Simulation summary

chalcopyrite CdSiAs2, shear strain of +3% between the [110] and [001] directions by MACE-MPA-0 (machine-learned potential) (remark: without LO-TO splitting) → ω_max(Γ) 343 cm⁻¹
cobalt aluminum germanide Co3Al2Ge2 (Immm), ε_biax = +1% in the (100) plane by DFT (PBEsol) (remark: without LO-TO splitting) → ω_max(Γ) 373 cm⁻¹
Cu2ZnSiSe2Te2 (Fmm2), +2% uniaxial strain along [001], other dimensions held by DFT (PBEsol) (remark: doubtful: differences from other cells or methods may come from unequal k-meshes, smearings or other settings; without LO-TO splitting) → ω_max(Γ) 360 cm⁻¹
Cs2SiS3 (C2/m), -0.75% uniaxial strain along [010] by r2SCAN meta-GGA (remark: without LO-TO splitting) → ω_max(Γ) 583 cm⁻¹
spinel MgV2O4 (Fd-3m), +1.6% [001] uniaxial strain, lateral dimensions fixed by DFT (PBEsol) (remark: not the ground state; without LO-TO splitting) → ω_max(Γ) 658 cm⁻¹
intermetallic TiMo2Ru (F-43m), at a pressure of 9 GPa by PET-OMat-S (machine-learned potential) (remark: without LO-TO splitting) → ω_max(Γ) 260 cm⁻¹
InSbS3 (C2/m), ε_biax = -0.5% in the (100) plane by rVV10 (remark: without LO-TO splitting) → ω_max(Γ) 299 cm⁻¹
La2Ge2Se (R-3m) by PET-OMat-S (machine-learned potential) (remark: without LO-TO splitting) → ω_max(Γ) 199 cm⁻¹